First-principles data

With r2SCAN shifted to the HSE06 gap, we obtain for Sr2RhO5 (space group Pnma) an index of refraction along a at a wavelength of 589 nm of 3.56, an index of refraction along b at a wavelength of 589 nm of 3.63 and a refractive index n in the crystallographic c direction at λ = 589 nm of 3.32.
With r2SCAN+rVV10 shifted to the HSE06 gap, we obtain for PuOCl4 (space group I4/m, tetragonal) a refractive index for 589 nm light polarised normal to the c axis of 3.12 and a refractive index n in the crystallographic c direction at λ = 589 nm of 2.49.
With r2SCAN shifted to the HSE06 gap, we obtain for BaSr3Zr4O12 (space group Pm) a refractive index at 589 nm at 18° to the c axis of 2.03, an index of refraction along b at a wavelength of 589 nm of 2.03 and a n(589 nm) at 18° from the a axis of 2.04.
With r2SCAN+rVV10 shifted to the HSE06 gap, we obtain for Ba2CdS3 (space group Pnma) an index of refraction along a at a wavelength of 589 nm of 2.35, an index of refraction along b at a wavelength of 589 nm of 2.37 and a refractive index n in the crystallographic c direction at λ = 589 nm of 2.33.
Calculations on C15H11FO (space group Cc, monoclinic) with r2SCAN+rVV10 shifted to the HSE06 gap yield a refractive index at 589 nm at 9° to the c axis of 1.66, an index of refraction along b at a wavelength of 589 nm of 1.99 and a n(589 nm) nearly ⊥ bc of 2.34.
Calculations on KAgHfSe2S (space group P21/m, monoclinic) with r2SCAN+rVV10 shifted to the HSE06 gap yield a n(589 nm) at 26° from the a axis of 2.67, a refractive index at 589 nm at 45° to the c axis of 2.90 and an index of refraction along b at a wavelength of 589 nm of 3.34.
Calculations on SrF4 (space group C2/m) with r2SCAN shifted to the HSE06 gap yield a n(589 nm) at 57° from the a axis of 1.41, an index of refraction along b at a wavelength of 589 nm of 1.44 and a refractive index at 589 nm at 30° to the c axis of 2.77.
With r2SCAN+rVV10 shifted to the HSE06 gap, we obtain for BaSnTe2 (space group P4/mmm) a refractive index for 589 nm light polarised normal to the c axis of 4.12 and a refractive index n in the crystallographic c direction at λ = 589 nm of 3.59.